First-principles data

vdW-DF-cx run on Ta4CBr [P4mm] finished: N(E) within ~0.2 eV of E_F = 0.748 states/eV per atom
Stillinger-Weber (force field) run on CdZnSSe [P3m1], biaxially strained by +2% in the (0001) plane finished: strain energy E_s = 8.053 meV/atom, half-trace of the in-plane stress tensor (compression negative) = 2.674 GPa
HSE06@PBE run on Cd2I3Cl [R-3m] finished: calculated electronic band gap = 2.7 eV
DFT (PBEsol) run on CdCu3O4 [Pm], at p = 10 GPa finished: density of states at the Fermi level = 0.575 states/eV per atom
SevenNet-0 (machine-learned potential) run on SrHfNi2Sb2 [R3m], -2% uniaxial strain along [1-100] finished: strain energy E_s = 2.509 meV/atom, stress along the uniaxial loading direction (positive for tension) = -1.785 GPa
DFT (PBE) run on RuCo2PdSi8 [P4/mmm], at p = 2 GPa finished: N(E) within ~0.4 eV of E_F = 0.325 states/eV per atom
PET-MAD-S 1.6 (machine-learned potential) run on PCoO3 [P4mm], at p = 5 GPa finished: atomic volume = 10 Å³/atom
GW (G0W0 from PBE) run on Al3As2Sb [P3m1], +0.75% uniaxial deformation along [0001] finished: calculated electronic band gap = 1.2 eV